First-principles data

With rev-vdW-DF2, we obtain for CH adsorbed on the Al(CH3)-precovered (7.7 nm⁻²), Al/Co-terminated CoAl(110) surface (slab cell with a surface area of 0.91 nm²) a closest C(ads)–Co(surf) contact of 1.88 Å, a closest C(ads)–Al(surf) contact of 2.28 Å and an intra-adsorbate C–H bond length of 1.10 Å.